We ran r²SCAN+U on Ce4RhBr5 [C2/m] and found that its electrons per atom (filled shells, Ce 5d) is 1.9, its band centre from the Fermi level (filled shells, Ce 5d) is -2.79 eV, its electrons per atom (filled shells, Ce 4f) is 1.2, its band centre from the Fermi level (filled shells, Ce 4f) is -1.18 eV, its electrons per atom (filled shells, Rh 4d) is 8.3 and its band centre from the Fermi level (filled shells, Rh 4d) is -2.77 eV.
When Ca6In2O [#225] is calculated with DFT-r2SCAN, the electrons per atom (filled shells, In 5s) is 1.6, the band centre from the Fermi level (filled shells, In 5s) is -5.10 eV, the electrons per atom (filled shells, In 5p) is 3.8, the band centre from the Fermi level (filled shells, In 5p) is -1.03 eV, the electrons per atom (filled shells, O 2p) is 5.4 and the band centre from the Fermi level (filled shells, O 2p) is -5.29 eV.
We ran r²SCAN+rVV10 on BaLuAgTeS2 [#11] and found that its electrons per atom (filled shells, Ag 4d) is 9.8, its band centre from the valence band top (filled shells, Ag 4d) is -4.91 eV, its electrons per atom (filled shells, Ba 5p) is 6.0, its band centre from the valence band top (filled shells, Ba 5p) is -13.86 eV, its electrons per atom (filled shells, Lu 5d) is 1.9 and its electrons per atom (filled shells, Lu 4f) is 14.
When Ba2MgAg6In [#12] is calculated with DFT-r2SCAN, the electrons per atom (filled shells, In 5p) is 2.9 and the band centre from the Fermi level (filled shells, In 5p) is -1.99 eV.
We ran DFT-r2SCAN on AcPuPO2 [#63] and found that its electrons per atom (filled shells, Ac 6d) is 1.2, its band centre from the valence band top (filled shells, Ac 6d) is -3.50 eV, its electrons per atom (filled shells, Ac 5f) is 0.4, its band centre from the valence band top (filled shells, Ac 5f) is -3.25 eV, its electrons per atom (filled shells, Pu 6d) is 2.0 and its band centre from the valence band top (filled shells, Pu 6d) is -3.70 eV.
When ZrTi4Ga2 [#65] is calculated with DFT-r2SCAN, the electrons per atom (filled shells, Ga 4p) is 2.5 and the band centre from the Fermi level (filled shells, Ga 4p) is -2.39 eV.
When LaPt4Al6 [#187] is calculated with DFT-r2SCAN, the electrons per atom (filled shells, La 5d) is 2.2, the band centre from the Fermi level (filled shells, La 5d) is -2.81 eV, the electrons per atom (filled shells, La 4f) is 0.2, the band centre from the Fermi level (filled shells, La 4f) is -2.09 eV, the electrons per atom (filled shells, Pt 5d) is 9.0 and the band centre from the Fermi level (filled shells, Pt 5d) is -4.13 eV.
When Ca3PdSn3Bi2 [P-62m] is calculated with r²SCAN+rVV10, the electrons per atom (filled shells, Pd 4d) is 9.4, the band centre from the Fermi level (filled shells, Pd 4d) is -3.44 eV, the electrons per atom (filled shells, Sn 5s) is 1.6, the band centre from the Fermi level (filled shells, Sn 5s) is -7.09 eV, the electrons per atom (filled shells, Sn 5p) is 2.9 and the band centre from the Fermi level (filled shells, Sn 5p) is -2.89 eV.
When (NO2)RuF6 [#65] is calculated with r²SCAN+rVV10, the electrons per atom (filled shells, Ru 4d) is 5.2, the band centre from the valence band top (filled shells, Ru 4d) is -4.14 eV, the electrons per atom (filled shells, N 2p) is 2.2, the band centre from the valence band top (filled shells, N 2p) is -10.84 eV, the electrons per atom (filled shells, O 2p) is 3.9 and the band centre from the valence band top (filled shells, O 2p) is -7.78 eV.
We ran DFT-r2SCAN on RhPt9Sn2 [#123] and found that its electrons per atom (filled shells, Rh 4d) is 8.1, its band centre from the Fermi level (filled shells, Rh 4d) is -2.78 eV, its electrons per atom (filled shells, Pt 5d) is 9.0, its band centre from the Fermi level (filled shells, Pt 5d) is -3.46 eV, its electrons per atom (filled shells, Sn 5s) is 1.4 and its band centre from the Fermi level (filled shells, Sn 5s) is -8.44 eV.
When Tl2Mn3S6 [#12] is calculated with DFT-r2SCAN, the electrons per atom (filled shells, Tl 6s) is 1.8, the band centre from the Fermi level (filled shells, Tl 6s) is -5.16 eV, the electrons per atom (filled shells, Tl 6p) is 1.0, the electrons per atom (filled shells, Mn 3d) is 5.2, the band centre from the Fermi level (filled shells, Mn 3d) is -3.77 eV and the electrons per atom (filled shells, S 3p) is 4.7.
We ran r²SCAN+rVV10 on C10H9NO6 [#2] and found that its electrons per atom (filled shells, C 2p) is 2.6, its band centre from the valence band top (filled shells, C 2p) is -4.43 eV, its electrons per atom (filled shells, H 1s) is 0.7, its band centre from the valence band top (filled shells, H 1s) is -4.72 eV, its electrons per atom (filled shells, O 2p) is 4.4 and its band centre from the valence band top (filled shells, O 2p) is -2.89 eV.